Simulation summary

KRbCd$_{2}$Ru$_{2}$Cl$_{12}$ (space group C2) by r2SCAN → mean Ru-site bond distance (CN = 6) 2.368 Å
HfTaRu$_{2}$O$_{8}$ (space group C2/m) by r2SCAN → mean Ru-site bond distance (CN = 6) 2.018 Å